Computed values

We ran RPBE on BN (P63mc, #186) (B4 structure, fully relaxed (pure) shear in the (0001)[2-1-10] system) (remark: the same calculation in r2SCAN missed its lab check; the crystal gives way abruptly) and found that its ideal shear strength (first maximum of the true stress) is 68.4 GPa.
We ran rev-vdW-DF2 on an ordered monolayer of the carboxylic acid C7H6O2 (R-COOH → RCOO* + ½ H2, R = phenyl) on clean Ta-terminated θ-TaN(0001) (4.48 molecules per square nanometre, with 2 in the computational cell) (remark: this kind of calculation missed its lab check; such tilts were far too large; a carboxylate has bent over, and binds through its carbon too; a packing with broken molecules is lower, so the layer may not last) and found that its average cant angle of the tails, measured from the surface normal is 20 deg.
When Rh on Ga's site in wurtzite GaN (P63mc) (charge 0, spin 1, about C3v symmetry, nucleus: Ga with 4 N at 1.94 to 1.95 Å, 6.39 Å from the atom with the most spin, mean of 6 alike) is calculated with r²SCAN on HSE06 geometries (remark: the isotropic part lacks core polarization; in a test radical the isotropic part was over 25% off the all-electron value), the ⁶⁹Ga isotropic hyperfine coupling is 3.54 MHz and the ⁶⁹Ga anisotropic hyperfine parameter b (A∥ = a + 2b) is 0.32 MHz.
When an O atom (bonded to 3 Ga; 3.04 Å from the defect) at an O vacancy holding two H (charge +2; as one H on metal and a hydroxyl; the missing O was bonded to 2 Ga and 1 Zn; nearest metals Ga at 1.7 Å, Zn at 2.0 Å, Ga at 2.5 Å, Zn at 2.9 Å and Ga at 3.1 Å) in a-GaZnO (Ga:Zn = 2:1) is calculated with HSE06 on r²SCAN geometries (remark: such values missed their lab check; a learned potential made the glass; includes a lasting rearrangement of the glass), the ¹⁷O quadrupole coupling constant (C_Q) is 5.91 MHz.
When the reaction AlH3Cl* → AlH2Cl* + H* on Al-terminated Ni2Al3(10-11) is calculated with harmonic transition-state theory on r²SCAN+rVV10//rev-vdW-DF2 (remark: the same calculation in rev-vdW-DF2 missed its lab check on barriers), the log₁₀ of the forward rate constant kf (s⁻¹) at 200 °C is 8.3, the log₁₀ of the forward rate constant kf (s⁻¹) at 300 °C is 9.3, the log₁₀ of the forward rate constant kf (s⁻¹) at 400 °C is 10.0 and the common logarithm of the rate constant of the back reaction in s⁻¹ per site, at 300 °C and unit coverages is 9.4.
We ran ωB97X-D3(BJ) on the gas-phase abstraction Si(CH3)3(N(CH3)2) + CF3 → Si(CH3)3(N(CH2)(CH3)) + CHF3 and found that its change in entropy from reactants to products at 298 K and 1 bar is 5.3 J/(mol K) and its zero-point energy correction to the reaction enthalpy is -1.3 kJ mol⁻¹.
When Pd on Zr's site in monoclinic ZrO2 (P21/c) (net spin 1 μB at charge -3 and 0 μB at charge -4) is calculated with DD-r²SCAN (remark: it has rearranged away from the named sites; a lower electronic state was found; such values missed their lab check), the optical ionization energy (vertical) for electron detrapping from charge -4 is 2.85 eV.
When a SnSSe (S-Sn-Se from the bottom) on SnS2 bilayer sliding from AbC AcB to AbC BaC stacking (stacking order: bottom → top, anions: uppercase, in-plane lattices: strained to match) is calculated with LDA (remark: not checked against measurements), the maximum interlayer shear stress for sliding out of AbC BaC stacking is 551 MPa.
We ran LAK with a full core hole on r²SCAN geometries on an O atom (of a hydroxyl; neighbours In at 2.24 Å (which has 6 O), In at 2.28 Å (5 O), In at 2.33 Å (6 O); H at 1.004 Å; 1.0 Å from the defect) at interstitial H (charge +1; as a hydroxyl; nearest metals In at 2.6 Å, In at 2.6 Å, In at 2.6 Å, In at 2.8 Å and In at 3.2 Å) in a-InGaO (In:Ga = 3:1) (spectral broadening 1 eV, measured ZnO peak used as the energy calibration standard) (remark: not checked against measurements; a learned potential made the glass; includes a lasting rearrangement of the glass) and found that its peak absorption cross section at the oxygen K edge (1st peak out of 2) is 0.70 Mb and its X-ray absorption cross-section σ at the 2nd of 2 O K-edge peaks is 1.42 Mb.
We ran r2SCAN on a Zn atom (bonded to 3 O and 1 H; to 4 O without the defect; 1.75 Å from the defect) at an O vacancy holding one H (charge +1; as H on metal; the missing O was bonded to 1 In and 3 Zn; nearest metals Zn at 1.9 Å, Zn at 2.3 Å, Zn at 2.5 Å, In at 2.8 Å and Zn at 3.8 Å) in amorphous 2:1:2 indium-gallium-zinc oxide (remark: not checked against measurements; a learned potential made the glass; without the cell's charged background, about 0.2 eV higher per unit of positive charge; with the core hole its sign may differ) and found that its initial-state Zn 1s core-level binding energy shift relative to the Zn average in the defect-free film is 0.97 eV and its initial-state Zn 1s core-level shift (CLS) from the same atom's binding energy in the pristine structure is 0.45 eV.
We ran r2SCAN on Si2Ta (P6222, #180) (C40-type structure, tensile axis [10-10], uniaxial stress state) and found that its ε_trans (⊥ load, ⊥ [-12-10]) at ε_axial = +1% is -0.2 %, its ε_trans (⊥ load, ⊥ [-12-10]) at ε_axial = +2.5% is -0.4 %, its ε_trans (⊥ load, ⊥ [-12-10]) at ε_axial = +5% is -0.8 %, its ε_trans (⊥ load, ⊥ [-12-10]) at ε_axial = +7.5% is -1.1 %, its ε_trans (⊥ load, ⊥ [-12-10]) at ε_axial = +10% is -1.4 % and its ε_trans (⊥ load, ⊥ [-12-10]) at ε_axial = +12.5% is -1.7 %.
We ran rev-vdW-DF2 on the band of the scissor of CH2 bonded to C and N (mixed with the antisymmetric deformation of CH3 bonded to C; 3 modes per cell) at the reacting site after the step Si-H* + Hf(NEt2)4 → Si-Hf(NEt2)3* + HNEt2 on Si(100)-(2×1), with one H on each dimer atom (1.2 nm² cell) (remark: not checked against measurements; the product may have lower forms) and found that its absolute IR intensity A per cell (E-field perpendicular to the surface) is 1.1 km/mol.
When a Si vacancy near the interface of HfO2/SiO2 on Si (110) (0.8 Å into the Si from interface 1, the upper (110) face of Si against SiO2, at a site bonded to 1 O + 3 Si) is calculated with HSE06 (remark: one site in one model), the net magnetic moment (spin only) in charge state -2 is 0.00 Bohr magnetons and the d_min(O-Si) across the vacancy, q = -2 is 1.70 Å.
We ran PBEsol + Landauer transport on O at the Σ3(112)[1-10] symmetric tilt GB in fcc Al (interstitial segregant, 2.56 atoms/nm² of boundary) (remark: the same calculation in r2SCAN missed its lab check on pure metals' clean boundaries; may not be converged) and found that its segregation-induced change in GB specific resistance is 0.135 fΩ m², its RA product is 0.431 fΩ m², its R̄ is 39.2 % and its G/A (Landauer) is 0.9095 ×10¹⁵ S/m².
We ran r2SCAN on He migration by the interstitial mechanism in rutile SnO2 (P42/mnm) (path: the lowest for long-range travel along one line, charge 0) (remark: not checked against measurements) and found that its migration barrier Em is 0.12 eV, its activation volume for migration (positive when the barrier increases with pressure) is 0.6 Å^3, its biaxial strain sensitivity of the activation energy for migration, (001) plane, tension positive is -16 meV/% and its strain derivative of the migration barrier for uniaxial stress along [100] (tensile strain positive) is -3 meV/%.
When the band of the wag of CH2 bonded to two C (mixed with the C-C stretch of CH2 bonded to two C; C-C stretch of CH bonded to two C and Ru; the lower in wavenumber of 2 such; one mode per cell) at the reacting site after the step Ru(chd)(CO)3 → Ru(chd)(CO)2* + CO (chd = 1,3-cyclohexadiene) on β-Si3N4(0001) with 6.0 NH2/nm² and 6.0 NH/nm² (1.5 nm² surface cell) is calculated with PBEsol (remark: not checked against measurements; the product may have lower forms), the absolute IR intensity A per cell (E-field perpendicular to the surface) is 0.9 km/mol.
We ran r²SCAN on r²SCAN+rVV10 geometries on 2H-MoSe2 (P63/mmc) with Sn on 4.17% of the Mo sites (6.7×10²⁰ cm⁻³) (bulk layered crystal, periodic array of neutral dopants, at the undoped r2SCAN+rVV10 lattice, no spin-orbit coupling) (remark: not checked against measurements) and found that its calculated undoped host band gap is 0.998 eV.
We ran ωB97X-D3(BJ) on the transition state of the gas-phase silylation ScCp2Cl + SiH4 → Sc(SiH3)CpCl + CpH (S = 0 pathway) and found that its H-C distance (forming bond) is 1.20 Å and its BO_Mayer(H–C) of the forming bond is 0.66.
When an O atom (bonded to 2 In and 1 Ga; 3.77 Å from the defect) at interstitial H (charge +1; as a hydroxyl; nearest metals Ga at 2.4 Å, Ga at 2.7 Å, In at 2.8 Å, In at 2.8 Å and In at 2.8 Å) in amorphous In-Ga oxide (In:Ga = 1:1) is calculated with LAK on r²SCAN geometries (remark: such values missed their lab check; a learned potential made the glass), the ¹⁷O quadrupole coupling constant (C_Q) is 4.49 MHz.
We ran PBE0-D3(BJ)/SMD//B3LYP-D4 on the aqueous cleavage of the Si-O bond of Si(OH)3-OAs(OH)2 (a cluster model of arsenic-doped oxide) by HF with HCl (associative reaction path, 1 M etchant as a preformed complex, 3 added explicit waters) (remark: this method missed its lab check) and found that its Gibbs energy of activation at 25 °C taken as the largest increase from the reactants or any preceding minimum is 45.3 kJ mol⁻¹ and its log₁₀(k_TST/s⁻¹) per bond (25 °C, [preassociated etchant] = 1 M) is 4.8.
When gaseous HfCl2(NH3)⁻ (in loosely held pieces, anion of: amminedichlorohafnium) is calculated with ωB97M-V//ωB97X-D3(BJ), the multiplicity of the most stable spin state is 2.
When interstitial hydrogen close to the interface of o-Hf0.5Zr0.5O2(100) with amorphous SiO2 (1.8 Å inside a-SiO2 from interface 1, coordinated by 1 O (q = +1) or 1 Si (q = -1)) is calculated with HISS (remark: one site in one model; shallow levels aren't counted), the equilibrium defect charge state for EF at the orthorhombic Hf0.5Zr0.5O2 VBM is 1 e and the lowest-energy charge state with the Fermi level at the conduction-band minimum of orthorhombic Hf0.5Zr0.5O2 is -1 e.
We ran ωB97M-V/C-PCM//B3LYP-D4 on F⁻ attack on the Si-Si bond of SiH3-SiH3 in aqueous solution (silicon cluster model) (1 M etchant, 4 more waters treated explicitly, associative channel) (remark: this method missed its lab check) and found that its ΔG of the product complex vs. separated reactants (25 °C) is -45.4 kJ mol⁻¹.
We ran rev-vdW-DF2 on a bilayer of GaSe-type GaInSe2 (Se-Ga-In-Se from the bottom) sliding from AbbA BaaB to AbbA CbbC stacking (sites lettered from the bottom, anions in capitals) (remark: not checked against measurements; sensitive to the choice of valence shells) and found that its interlayer binding energy (in AbbA CbbC stacking) is 15.91 meV/Å², its barrier to interlayer sliding starting from AbbA CbbC stacking is 19.04 meV per unit cell, its sliding barrier per area (out of AbbA CbbC stacking) is 1.443 meV/Å², its sliding energy barrier per cell from AbbA BaaB stacking is 13.74 meV per unit cell and its peak interlayer shear stress (out of AbbA CbbC stacking) is 324 MPa.